lone ruthenium atom on copper (100) carrying 25% of a monolayer of carbon; r2SCAN+rVV10 (remark: this method missed its lab check on metal adatoms; the adatom is metastable, as it's lower once it enters or rearranges the surface; the added element's arrangement is assumed); adatom binding energy relative to the free atom (negative = bound): -4.532 eV
isolated Co adatom on one Nb layer pseudomorphic with Mo(110); r2SCAN+rVV10 (remark: this method missed its lab check on metal adatoms; functionals disagree on its spin; the added element's arrangement is assumed); adatom binding energy relative to the free atom (negative = bound): -4.160 eV